Simulation summary

Sr2Pd3Sn2 (C2/m) by r²SCAN => ⟨q_Bader⟩(Sr) 1.37 e, ⟨q_Bader⟩(Pd) -0.79 e, ⟨q_Bader⟩(Sn) -0.18 e
ScHfPdPt (F-43m) by r²SCAN => ⟨q_Bader⟩(Sc) 1.64 e, ⟨q_Bader⟩(Hf) 1.73 e, ⟨q_Bader⟩(Pd) -1.33 e, ⟨q_Bader⟩(Pt) -2.04 e